First-principles data

Al4AgYGe2 in R-3m, (11-20) facet, 8.4 Å film by HISS → calculated band gap 0.00 eV